DFT results

transition-state theory on HSE06-D3(BJ)//r2SCAN+rVV10 gives the reaction SiH4(g) → SiH3* + H* (dissociative adsorption) at the two atoms of the upper terrace's last dimer (bare Si and bare Si) on otherwise H-covered Si(001)-2×1 with rebonded SB steps (4.73 nm² cell) (remark: r2SCAN+rVV10 missed its lab check on barriers) a log₁₀ of the first-order rate constant for reaction from the adsorbed state, in s⁻¹, at 800 °C of 9.8. transition-state theory on r2SCAN+rVV10 predicts that the etch step (*O)3SiF + HF(g) + iPrOH(g) → (*O)2SiF2 + *OH + CH3(CH(CH3)(OH))(g) (HF breaking the Si-O back bond, with iPrOH as the proton's relay) on a-SiO2 (4.1 OH/nm²) (at the Si that starts bonded to F at 1.58, O at 1.60, O at 1.61 and O at 1.63 Å, whose 1.61 Å bond breaks, 1.45 nm² cell) (remark: this method missed its lab check on barriers; one patch of a glass that a learned potential made; one site of one small amorphous model; the reference surface relaxed to a lower form; the surface is metastable, as it has a lower form) has a base-10 logarithm of the first-order rate constant in s⁻¹ for reaction of the adsorbed reactant at 25 °C of -2.0, a base-10 logarithm of the first-order rate constant in s⁻¹ for reaction of the adsorbed reactant at 250 °C of 4.0 and a base-10 logarithm of the first-order rate constant in s⁻¹ for reaction of the adsorbed reactant at 600 °C of 7.2. transition-state theory on HSE06-D3(BJ)//r2SCAN+rVV10 gives the reaction C2H2(g) → C2H2* (addition to dangling bonds; one C atom bonds to each site) at neighbouring atoms of two dimers in one row (bare Ge and bare Ge) on clean Si(001)-2×1 (2.36 nm² cell) (remark: r2SCAN+rVV10 missed its lab check on barriers; a state with two lone dangling bonds may have a lower, spin-polarized form) a log₁₀ of the first-order rate constant for reaction from the adsorbed state, in s⁻¹, at 800 °C of 10.4 and a log₁₀ of the first-order rate constant for reaction from the adsorbed state, in s⁻¹, at 1000 °C of 10.6.